{"formula": "Cu(100) (clean surface)", "case": "surface Cu atom (bonded to 8 Cu, and to Cl of the adsorbate; 0.1 Å above the adsorbate-free surface's top heavy atom) beside intact adsorbed SiMe3Cl, coverage 0.99 × 10¹⁴ cm⁻²", "xc": "r²SCAN+rVV10", "d_min(Cu–Cu) [Å]": 2.52, "largest bonded Cu–Cu distance [Å]": 2.55, "substrate–adsorbate bond distance d(Cu–Cl) [Å]": 2.55}